Relaxed structures from a DFT study of interstitial In near the interface of amorphous SiO2 on amorphous InGaZnO4 (model 2)

They can include metastable forms and reference structures, such as a clean host or a free molecule. Learned potentials proposed many of the starting structures, and made any amorphous part.

A periodic cell (Ga40In41O300Si70Zn40, charge +3), relaxed in HSE06:
491
Lattice="11 11 0 -11 11 0 0 0 26.7144" pbc="T T T"
O 1.33 17.968 0.015
In -2.643 5.725 0.055
In -0.007 9.056 0.052
O -4.064 12.398 0.147
In -0.016 20.17 0.057
O 3.574 9.073 0.186
Zn -2.025 12.12 0.201
Zn 8.99 12.216 0.193
O 6.956 12.421 0.177
Zn -0.33 14.443 0.523
O -3.801 14.894 0.528
Zn -0.288 3.555 0.618
O -3.791 3.928 0.562
O -4.309 6.881 0.69
O 6.699 6.864 0.712
O -4.226 9.425 0.916
O 6.885 9.451 0.882
Zn -5.155 11.08 0.89
Zn 5.883 11.073 0.939
Ga -8.465 10.576 1.044
O -1.255 10.559 1.011
O 9.731 10.626 0.966
Ga 2.555 10.543 1.139
Zn 2.68 7.589 1.24
Zn 2.794 18.682 1.167
O -1.231 7.863 1.312
O -1.074 18.937 1.367
Zn 0.034 17.367 1.635
Zn 2.34 2.622 1.7
O 3.991 6.292 1.74
O -1.514 13.399 1.719
Zn 2.353 13.613 1.674
O 4.01 17.346 1.724
O -1.487 2.442 1.769
O 1.475 9.197 1.845
O -6.791 11.03 1.772
O 4.247 11.058 1.837
O 1.542 20.176 1.778
O 0.966 15.15 1.86
O -1.871 16.41 1.945
O 0.995 4.106 2.027
O -1.941 5.362 2.07
O -9.393 11.896 2.085
In -2.495 9.254 2.247
O 1.65 11.903 2.168
Zn -0.258 6.579 2.316
In 8.59 9.261 2.251
Zn -0.474 0.81 2.433
Zn -0.432 11.777 2.412
In -3.09 3.466 2.607
In -5.201 6.676 2.59
In 5.768 6.713 2.583
In -3.055 14.512 2.573
O 1.514 6.855 2.966
O -7.515 14.354 3.015
O 3.409 14.382 3.042
O 1.418 17.785 2.984
In 2.886 5.3 3.217
In 2.912 16.359 3.216
O 7.497 7.734 3.38
Ga -6.457 10.268 3.445
O -4.351 13.116 3.422
O 6.613 13.084 3.448
O -3.503 7.67 3.455
Ga 4.571 10.325 3.523
O 8.972 10.862 3.531
O -2.089 10.835 3.557
O -4.13 16.169 3.6
Ga -2.327 17.161 3.65
Ga 1.612 19.541 3.608
O -4.204 5.103 3.684
Ga 1.676 8.617 3.656
O -7.467 8.761 3.73
In 0.199 14.666 3.701
In 0.13 3.63 3.836
Ga -2.465 6.006 3.824
O 3.567 8.805 3.781
O -4.664 10.232 3.752
O 6.369 10.262 3.829
Zn -6.182 13.412 3.975
Zn 4.791 13.448 4.032
Zn -9.081 11.739 4.093
O 0.128 12.704 4.202
O 0.242 1.66 4.266
Zn 1.906 11.881 4.302
O -1.706 15.154 4.263
O -1.797 4.078 4.392
O 4.49 6.288 4.447
O -0.902 6.747 4.423
Ga -3.639 11.705 4.395
Ga 7.413 11.712 4.419
O 4.497 17.29 4.432
O -7.173 11.639 4.471
O 0.938 10.039 4.636
O 3.869 11.67 4.591
O 0.956 20.988 4.609
O -1.085 17.973 4.667
O 1.609 4.658 5.093
Zn -4.125 8.709 5.088
Zn 6.982 8.72 5.098
Zn -0.895 11.126 5.12
O 1.519 15.698 5.103
Zn 10.141 11.109 5.16
Ga -5.135 16.215 5.26
Ga 5.77 16.156 5.372
Ga -7.237 7.729 5.466
Ga 3.762 7.73 5.503
O 1.834 7.794 5.557
O -6.323 14.712 5.606
O 4.549 14.708 5.587
O 1.857 18.803 5.567
O -2.364 12.393 5.674
O 8.669 12.361 5.653
O -5.937 9.017 5.997
O 5.105 9.003 5.991
In 0.289 6.383 6.089
O 6.697 6.754 6.129
O -2.714 9.575 6.103
O 8.381 9.635 6.113
Ga 2.764 14.658 6.106
In 0.291 17.417 6.065
Ga 2.848 3.679 6.151
O -4.325 6.714 6.195
O -4.838 11.983 6.168
O 2.158 12.917 6.24
In -1.875 14.321 6.193
O -3.791 15.246 6.334
In -1.932 3.25 6.392
O 6.226 11.981 6.374
O -3.943 4.205 6.472
Ga 1.124 9.516 6.466
In -6.699 11.07 6.484
O -8.389 12.852 6.516
Ga 1.203 20.509 6.479
In 4.419 10.999 6.554
O -10.881 11.017 6.918
O -0.027 10.976 6.93
Zn -4.934 13.804 6.965
O -1.315 16.283 7.049
O -1.414 5.309 7.083
O 4.005 6.722 7.128
O 4.009 17.691 7.062
Zn -3.137 11.359 7.209
Ga -3.103 16.858 7.22
O -0.038 3.011 7.339
O 2.737 9.86 7.262
Zn 7.937 11.406 7.306
Ga -3.236 5.765 7.378
O -0.101 8.341 7.425
O -8.227 9.897 7.372
Ga 0.789 12.528 7.434
Zn 6.263 13.666 7.422
Ga 1 1.514 7.455
Zn -5.412 7.766 7.536
Zn 5.638 7.766 7.509
Ga -1.923 8.794 7.519
O -0.014 19.381 7.477
Ga -1.822 19.89 7.544
O -0.455 13.88 7.701
O 2.758 4.154 7.91
O 2.784 15.093 7.891
O 1.065 6.154 8.183
O 8.184 13.311 8.19
O 1.136 17.146 8.229
O -2.624 18.413 8.259
Ga 2.957 5.954 8.405
O -2.737 7.382 8.374
O -3.283 13.053 8.381
Ga 3.018 16.912 8.358
Zn -0.028 4.549 8.5
O -6.419 11.582 8.57
O 4.313 11.628 8.598
Zn -0.005 15.593 8.569
O -2.527 10.113 8.731
Zn -7.553 13.399 8.67
O 8.492 10.136 8.797
Zn 3.294 13.475 8.846
O -5.736 14.311 8.762
O -3.745 16.355 8.947
O 5.492 8.831 9.039
O 1.559 12.473 9.103
O 5.457 13.997 9.141
O -3.728 5.215 9.155
Ga 0.699 7.825 9.225
O -5.472 8.724 9.154
In 3.531 9.667 9.19
O -9.192 12.474 9.151
In -7.309 9.746 9.291
Ga 0.742 18.862 9.252
O 2.62 7.704 9.601
O 2.661 18.811 9.644
In -4.935 12.59 9.702
Ga -2.242 13.82 9.708
Ga -5.284 15.836 9.747
Zn -0.974 10.512 9.827
O 4.179 16.704 9.827
Ga -2.243 17.308 9.789
Ga -2.222 2.757 9.858
Ga -2.226 6.211 9.875
O 3.991 5.564 9.973
O 0.711 9.62 9.963
Zn 9.95 10.607 10.027
Ga 5.699 15.619 9.976
O 0.634 20.631 10.041
O -1.291 4.452 10.126
O -1.46 15.499 10.052
O -0.868 1.543 10.206
In -3.773 9.046 10.228
O -0.665 7.204 10.272
In 7.105 9.112 10.272
O -0.632 18.186 10.281
O -1.129 12.448 10.354
In 5.122 12.248 10.471
Ga 0.863 1.944 10.621
Ga 0.659 12.956 10.591
O 3.583 13.577 10.833
O 0.953 14.747 10.969
O 3.561 10.572 11.086
O -4.585 10.94 11.064
O -6.631 13.042 11.091
O -3.473 13.483 11.101
O -3.125 18.256 11.131
O 1.358 3.603 11.232
Ga 3.603 7.062 11.235
O -3.137 7.191 11.2
O 7.635 13.287 11.227
Ga 3.622 17.977 11.153
O 6.221 10.743 11.32
O -2.091 9.778 11.419
O -7.333 10.274 11.398
O 8.803 9.84 11.541
O -5.006 15.907 11.542
In 3.411 3.821 11.717
Ga 2.663 14.812 11.711
O 5.229 7.864 11.844
In -9.416 9.943 11.835
In 1.606 10.122 11.795
O 5.902 15.732 11.803
Zn -0.131 4.7 11.923
Zn -0.566 15.605 11.937
In -2.79 11.721 12.031
O -5.894 7.705 12.109
Ga -6.089 11.548 12.079
O -9.959 11.933 12.153
O 0.869 12.064 12.167
In -1.33 7.976 12.298
O 2.669 8.315 12.334
O 2.943 16.564 12.276
In -1.378 18.989 12.281
O 2.859 5.754 12.422
In 7.816 11.535 12.412
O 2.432 19.022 12.36
Zn 6.959 14.406 12.713
In -4.312 17.495 12.735
In -4.305 6.412 12.791
In 4.399 9.598 12.805
Zn -4.557 14.507 12.835
O -0.236 6.319 12.864
O -0.424 17.235 12.888
Zn 1.34 17.669 13.208
Zn 1.442 7.062 13.311
O -4.813 12.642 13.333
In -6.975 8.96 13.386
O 0.308 9.054 13.364
O 0.134 20.131 13.357
O 6.323 12.768 13.517
O 2.58 14.323 13.477
O -6.513 14.723 13.47
O -0.787 3.51 13.612
O -0.823 14.359 13.597
O -3.091 15.733 13.578
O -3.033 4.804 13.682
O -2.865 7.649 13.836
O 2.438 10.504 13.837
O -5.829 10.595 13.829
O -2.908 18.689 13.846
In 0.398 1.85 13.852
O -2.126 11.551 13.873
O 9.279 11.73 13.881
O -8.606 10.221 13.98
In 0.884 13.098 13.967
O 5.561 10.441 14.227
In 3.677 5.328 14.345
In 3.543 15.932 14.279
O 5.38 6.571 14.435
O -5.706 6.12 14.474
Si 1.144 9.869 14.532
O 2.009 2.864 14.588
Si -1.893 4.155 14.641
Si -1.997 15.022 14.558
Si 1.02 20.694 14.595
Si -5.412 11.947 14.69
Si 5.645 11.953 14.764
O 0.14 11.076 14.997
O 2.158 17.287 15.098
O 2.26 6.614 15.16
Si -1.494 10.921 15.17
O -10.766 11 15.225
O 4.218 12.591 15.208
Si 9.565 10.951 15.267
O -6.751 12.558 15.334
Si -2.902 8.111 15.383
O 9 9.484 15.411
O -2.91 13.932 15.357
Si -2.833 19.106 15.408
O -2.69 3.025 15.499
O -7.072 8.102 15.501
O -2.001 9.429 15.487
Si -5.713 7.159 15.733
O -4.52 8.221 15.704
Si -7.92 13.579 15.739
O -1.152 5.046 15.791
Si 5.348 7.399 15.838
O 4.064 8.383 15.825
O 1.451 8.982 15.836
O 1.673 13.438 15.772
O -1.243 15.84 15.761
O 1.267 19.636 15.781
O -4.36 11.853 15.906
O 6.676 8.256 16.029
O 6.619 12.099 16.063
Si 2.425 18.561 16.061
O 3.76 4.066 16.169
Si 2.556 7.861 16.173
Si 3.199 13.38 16.165
O 3.898 14.968 16.214
Si -3.095 12.751 16.434
O -2.092 18.128 16.427
O -2.397 7.13 16.536
O -1.803 11.801 16.477
O 9.176 11.801 16.549
Si 7.957 12.855 16.551
O 5.07 6.23 16.939
O -5.913 6.235 17.022
O -8.657 13.039 17.046
Si -1.638 5.841 17.126
Si -1.666 16.716 17.062
Si 4.573 4.772 17.427
Si 4.663 15.734 17.485
O 2.611 18.391 17.623
O 2.526 7.535 17.732
O 3.227 12.892 17.686
O -5.197 14.853 17.818
O -3.212 13.32 17.929
O 5.96 14.92 17.875
O -2.863 15.98 17.86
O -2.673 4.984 18.009
O -0.467 6.299 18.134
O 7.927 13.373 18.069
O -0.527 17.043 18.161
O 0.422 0.794 18.303
O 0.807 11.754 18.429
Si 1.715 1.78 18.49
Si -3.717 14.752 18.462
Si -3.589 3.802 18.587
O 3.573 4.855 18.657
O 3.66 15.818 18.71
Si 2.077 12.734 18.809
O 1.254 3.165 19.174
Si 2.544 18.862 19.184
Si 2.565 7.904 19.305
O -1.078 9.771 19.256
O 1.461 14.153 19.272
O -1.205 20.716 19.281
O -8.057 9.406 19.356
O -8.163 12.036 19.398
O 3.011 9.425 19.564
Si -0.104 11.049 19.584
Si 10.72 11.039 19.554
Si -0.176 6.569 19.72
Si -0.185 17.476 19.694
O 1.069 18.489 19.673
O 1.111 7.522 19.863
O 2.949 12.057 19.993
O 3.615 6.996 20.109
O -3.73 14.767 20.066
O 3.586 18.026 20.066
O -3.657 3.846 20.182
Si 3.734 5.399 20.182
Si 3.79 16.44 20.211
Si -8.446 10.695 20.267
O -1.056 12.139 20.334
O 0.054 5.127 20.44
O -1.343 7.435 20.442
O 9.799 12.089 20.38
O -1.324 18.364 20.442
O -10.032 10.613 20.508
O 0.145 16.102 20.498
Si 1.162 3.947 20.59
Si -1.706 9.006 20.587
Si 2.583 10.607 20.59
Si -1.73 19.923 20.636
O 0.984 10.541 20.682
Si 1.278 14.95 20.669
O -5.819 16.133 20.764
O 5.252 16.261 20.784
O -3.3 9.087 20.904
O 2.565 4.655 20.993
O 7.691 8.966 21.031
O 2.657 15.706 21.078
Si -4.543 15.357 21.338
Si 6.489 15.462 21.413
O 0.885 2.816 21.712
O -7.718 10.784 21.684
O 9.841 9.932 21.836
O -1.19 9.992 21.822
Si 9.349 11.529 21.836
Si -1.605 11.604 21.771
O 0.996 13.831 21.794
O -3.225 11.568 21.852
O 3.212 10.507 22.042
O 7.737 11.447 21.974
O -3.629 16.392 22.142
O -3.65 5.505 22.25
O -5.357 9.924 22.186
Si -3.764 10.044 22.159
Si 7.228 9.918 22.287
O -5.118 14.16 22.253
O 5.888 14.257 22.29
O 5.642 9.772 22.394
Si -6.63 10.632 22.855
O -0.969 12.515 22.935
O -1 1.479 22.961
Si 0.411 2.263 23.144
Si 4.431 10.588 23.066
Si 0.46 13.236 23.185
O -2.178 18.324 23.342
O -1.372 5.043 23.39
O -2.188 7.444 23.359
O 4.98 12.062 23.397
O -1.376 15.931 23.363
Si -2.752 16.802 23.432
Si -2.734 5.922 23.507
O -6.156 12.051 23.46
Si -5.705 13.585 23.621
Si 5.345 13.601 23.634
O -3.199 9.751 23.661
O 7.866 9.638 23.76
O -9.648 12.242 24.003
O 1.373 12.179 24.026
O -7.228 9.745 24.062
O 0.451 3.502 24.165
O 3.96 14.283 24.184
O -7.045 14.359 24.166
O 0.476 14.454 24.236
O 0.958 6.02 24.296
O 0.927 16.979 24.334
Si -2.159 8.713 24.361
O 3.899 9.947 24.438
Si -2.1 19.557 24.385
Si -0.219 4.92 24.482
Si -0.238 15.863 24.476
O 3.24 7.374 24.837
O -4.561 13.775 24.761
O 6.47 13.826 24.789
O -3.52 16.539 24.796
O -0.663 20.062 24.838
O -3.453 5.66 24.899
O -0.739 9.236 24.852
O 3.185 18.285 24.862
Si -7.038 8.662 25.236
Si 2.073 6.397 25.401
O -5.451 8.379 25.418
Si 4.029 8.676 25.408
Si 2.057 17.283 25.446
O 5.615 8.345 25.464
Si 1.164 1.327 25.622
Si 1.195 12.217 25.645
Si 3.455 3.534 25.687
Si 3.466 14.446 25.703
O -2.871 8.218 25.762
O -2.797 19.035 25.793
O 2.78 4.981 25.909
O 2.778 15.881 25.915
O -0.778 4.927 26.028
O -0.825 15.894 26.011
O -0.246 1.894 26.164
O 2.348 2.399 26.226
O -9.529 10.862 26.238
O -0.231 12.772 26.162
O 2.37 13.309 26.246
O 1.529 10.777 26.291
Si -4.675 13.85 26.373
Si 6.349 13.874 26.404
Si -4.289 8.236 26.509
Si 6.78 8.217 26.54
O 1.32 7.171 26.605
O -7.526 9.164 26.688
O -6.273 14.148 26.662
O 4.739 14.116 26.69
In -2.732 16.658 26.671
